Simulation summary

a learned potential, on a structure that the potential relaxed and DFT didn't gives monoclinic nickel(II) dichromate (P2_1) a mean atomic volume of the structure optimised with a machine-learned potential and not with DFT of 14.73 Å3/atom, a ΔEf with both energy and relaxation from an ML potential instead of DFT of -1.498 eV per atom and a ΔE_MLIP vs. competing phases (MLIP-relaxed, not DFT-relaxed) of 36 meV/atom. r²SCAN gives MgAlB6 (Cmce) a magnetic moment per atom of 0.00 Bohr magnetons per atom.